formula  space group  system  functional  remark  result
zinc-blende GaP  F-43m  Cd on Ga's site next to interstitial H, charge 0, atom: P with 3 Ga at 2.33 to 2.34 Å and 1 Cd at 2.44 Å, 2.4 Å from the defect  r2SCAN ΔSCF  such values missed their lab check, which had only other elements; one k-point can split like atoms by about 0.3 eV  P 2p XPS chemical shift relative to the defect-free host -0.32 eV; initial-state contribution to the P 2p core-level shift relative to the perfect crystal -0.33 eV; final-state contribution to the P 2p core-level shift relative to the perfect crystal 0.01 eV
Si2N2O (disilicon dinitride oxide)  Cmc21, #36  (P(Si)–P(Si)) defect complex, charge 0, atom: P with 3 N at 1.53 to 1.68 Å and 1 O at 1.58 Å, part of the defect  r2SCAN ΔSCF  such values missed their lab check, which had only other elements  P 2p core-level binding energy shift relative to substitutional P on the Si site in charge state +1 -1.82 eV; P 2p initial-state CLS vs. P_Si (q = +1) -1.85 eV; core-hole screening contribution to the P 2p binding-energy shift with respect to substitutional P_Si with charge +1 0.03 eV